Na3AgS2 in Ibam, +0.5% biaxial strain in the (001) plane / SevenNet-l3i5 (machine-learned potential) / E$_{strained}$ − E$_{unstrained}$: 0.167 meV atom⁻¹ / average in-plane stress (σ$_{xx}$ + σ$_{yy}$)/2 (tensile > 0): 0.225 GPa
LaPbAlTiO6 in P42/mmc, -2% biaxial strain in the (001) plane / PET-MAD-S 1.6 (machine-learned potential) / E$_{strained}$ − E$_{unstrained}$: 10.79 meV atom⁻¹ / average in-plane stress (σ$_{xx}$ + σ$_{yy}$)/2 (tensile > 0): -7.783 GPa